{"formula": "Ga3AlPAs3", "sg": "P3m1", "case": "-2% equibiaxial strain in (0001)", "xc": "r2SCAN", "energy relative to the unstrained structure [meV per atom]": 10.61, "mean in-plane normal stress in the tension-positive convention [GPa]": -3.970}